Simulation summary

At the PBEsol+DMFT level, Ni8CrIn7 [Fd-3m] (far pair) shows a largest lasting moment of a d shell in the paramagnet of 4.169 μB and a largest instantaneous moment of a d shell of 4.282 μB. According to PBEsol+DMFT, ZrTiTe4 [P2/m] has a largest lasting moment of a d shell in the paramagnet of 0.110 μB and a largest instantaneous moment of a d shell of 1.535 μB. At the PBEsol+DMFT level, a neutral Na antisite on the Sr site in NaSr2RuO6 [P21/c] (40-atom cell) shows a largest lasting moment of a d shell in the paramagnet of 0.568 μB and a largest instantaneous moment of a d shell of 1.750 μB. At the PBEsol+DMFT level, the (1 1 0) surface of Hf3Mn2Pd [P4/mmm] (9.0 Å film) (remark: doubtful: the result may owe much to the strain of another method's geometry) shows a largest lasting moment of a d shell in the paramagnet of 2.591 μB and a largest instantaneous moment of a d shell of 3.015 μB. According to PBEsol+DMFT, Li2MnBr5 [Cm] has a largest lasting moment of a d shell in the paramagnet of 4.185 μB and a largest instantaneous moment of a d shell of 4.272 μB. According to PBEsol+DMFT, RuCo4Al4Si [Amm2] has a largest lasting moment of a d shell in the paramagnet of 0.166 μB, a largest instantaneous moment of a d shell of 1.327 μB and a mass enhancement of the quasiparticles of 1.389. At the PBEsol+DMFT level, a neutral Ba antisite on the La site in BaLaFeO4 [I4mm] (35-atom cell) shows a largest lasting moment of a d shell in the paramagnet of 4.529 μB and a largest instantaneous moment of a d shell of 4.579 μB. At the PBEsol+DMFT level, Ba2Ti5O9 [P4/mmm] shows a largest lasting moment of a d shell in the paramagnet of 0.255 μB and a largest instantaneous moment of a d shell of 1.443 μB.